{"formula": "LiCdF4", "sg": "P-1, no. 2", "xc": "r²SCAN", "magnetization [T]": 0.16}
{"formula": "AlMoO4", "sg": "Cmmm, no. 65", "xc": "r²SCAN+U shifted to the HSE06 gap", "computed energy difference ΔE (absorption onset minus band gap) [eV]": 0.47, "absorption threshold for vertical transitions at α = 10 μm⁻¹ [eV]": 3.44, "coefficient of direct absorption for 589 nm light [per μm]": 0.036, "ideal solar cell efficiency for a 0.5 μm thick absorber with direct absorption only [%]": 10.6}
{"formula": "CeCuAsH", "sg": "P-3m1, no. 164", "xc": "r²SCAN", "number of 5d electrons per cerium atom in filled states": 2.1, "number of 4f electrons per cerium atom in filled states": 1.2, "centroid of the occupied Ce 4f PDOS (EF = 0) [eV]": -0.35, "number of 3d electrons per copper atom in filled states": 9.7, "centroid of the occupied Cu 3d PDOS (EF = 0) [eV]": -3.47, "number of 4s electrons per arsenic atom in filled states": 1.5}
{"formula": "Ra2HgF6", "sg": "Immm, no. 71", "xc": "HSE", "computed direct band gap [eV]": 4.92, "computed SOC-corrected band gap [eV]": 4.74, "computed minimum vertical band gap in the presence of SOC [eV]": 4.75}
{"formula": "LaNiIrGe2", "sg": "P4/nmm, no. 129", "xc": "r²SCAN", "real part of the dielectric function at 633 nm": 4.0, "imaginary permittivity ε″ at 633 nm": 19}
{"formula": "La2Ni2In", "sg": "P4/mbm", "xc": "r²SCAN", "maximum ρλ over the transport axes [×10⁻¹⁶ Ω m²]": 17.9}
{"formula": "CoZnSb", "sg": "F-43m, no. 216", "xc": "r²SCAN", "L* value": 75, "colour parameter a*": 6, "CIELAB b*": 4, "chroma (C*ab)": 8}
{"formula": "ZnIn3AsSe4", "sg": "P1, no. 1", "xc": "r²SCAN+rVV10 shifted to the HSE06 gap", "589 nm index of refraction with vibration direction nearly normal to (001)": 3.04, "n(589 nm) at 9° from the a axis": 3.05, "refractive index at 589 nm nearly normal to the ac plane": 3.10}
{"formula": "dibismuth trisulfate (Bi2(SO4)3)", "sg": "R-3, no. 148", "xc": "r²SCAN", "effective hole mass parallel to the ab plane [m_0]": 9.2, "hole effective mass along c [m_0]": 25}
{"formula": "EuGa2O4", "sg": "Ama2, no. 40", "xc": "r²SCAN", "net spin moment [μ_B/atom]": 0.99}
{"formula": "Pb2BiAlS5", "sg": "Cmc21", "xc": "r²SCAN", "electric field gradient Vzz at Bi [×10²¹ V/m²]": -5.11, "EFG asymmetry (Bi)": 0.97, "absolute value of eQV_zz/h at the bismuth nucleus [MHz]": 52.2, "maximum bismuth nuclear quadrupole resonance (NQR) frequency [MHz]": 7.99, "electric field gradient Vzz at Al [×10²¹ V/m²]": -1.37, "EFG asymmetry (Al)": 0.37}
{"formula": "Sr2Ag3", "sg": "Cmcm, no. 63", "xc": "r²SCAN", "Sr 4d PDOS at EF (states/eV/Sr atom)": 0.57, "Ag 4d PDOS at EF (states/eV/Ag atom)": 0.027}
{"formula": "Fe3CoNi6", "sg": "P2_1/m, no. 11", "xc": "r²SCAN", "number of 3d electrons per iron atom in filled states": 6.7, "centroid of the occupied Fe 3d PDOS (EF = 0) [eV]": -3.30, "number of 3d electrons per cobalt atom in filled states": 7.7, "centroid of the occupied Co 3d PDOS (EF = 0) [eV]": -2.86, "number of 3d electrons per nickel atom in filled states": 8.8, "centroid of the occupied Ni 3d PDOS (EF = 0) [eV]": -2.46}
{"formula": "CaSb2H2F14", "sg": "P2_1/c, no. 14", "xc": "r²SCAN", "effective mass of electrons [m_0]": 0.97}
{"formula": "BaLaTe2", "sg": "P63/mmc", "xc": "r²SCAN+rVV10", "average Bader volume of Ba [Å3]": 30.7, "average Bader volume of La [Å3]": 25.0, "average Bader volume of Te [Å3]": 47.5}
{"formula": "Ca2FeGe2", "sg": "C2/m", "xc": "r²SCAN", "net spin moment [μ_B/atom]": 0.00}